Computed values

DFT-PBE predicts that the point defect Sc_Al⁰ in scandium aluminum antimonide (ScAlSb₂) [R3m, No. 160] (28-atom supercell, referenced to the pure elements) has a ΔEf of -0.60 eV. DFT (LDA) gives a neutral Zn-on-In antisite (5-fold site) in CdZn2In2O6 [R3m] (44-atom cell, from the pure elements) (remark: doubtful: it includes the strain energy of another functional's geometry) a ΔEf of 1.47 eV. DFT-r2SCAN predicts that a neutral Ga vacancy (site 2 of 4) in Ga3AlSb2As2 [Pmm2] (32-atom cell, from the pure elements) (remark: doubtful) has a ΔEf of 2.24 eV. PET-OMat-S (machine-learned potential) gives the point defect V_Zn⁰ (site 4 of 5) in magnesium zinc oxide (MgZn₅O₆) [Cm, No. 8] (24-atom supercell, referenced to the pure elements) a ΔEf of 5.47 eV. DFT-r2SCAN predicts that the point defect Mgᵢ⁰ in Mg2 N4 Si1 Sn1 [I4̄, No. 82] (32-atom supercell, referenced to the pure elements) (remark: doubtful: it includes the strain energy of another functional's geometry) has a ΔEf of 5.49 eV. DFT-PBE predicts that the point defect V_Cs⁰ in cesium bromide (CsBr) [I4/mmm, No. 139] (-1.5% biaxial (001) strain, 32-atom supercell, Br-rich conditions) has a ΔEf of 0.95 eV. MACE-MPA-0 (machine-learned potential) predicts that a neutral In vacancy (site 2 of 3) in In5AlSb6 [Pmm2] (24-atom cell, from the pure elements) has a ΔEf of 1.40 eV. RPBE predicts that the point defect V_Sn⁰ in Ge3 Si2 Sn1 [I4̄m2, No. 119] (30-atom supercell, referenced to the pure elements) (remark: doubtful: it includes the strain energy of another functional's geometry) has a ΔEf of 0.59 eV.